Simulation summary

formula, symmetry, system, method, result
tantalum borate, "I41/a, #88", -, HSE06, theoretical electronic band gap 4.74 eV
ZnBe3Se4, P-43m, (331) surface, r2SCAN, surface energy 0.70 J/m²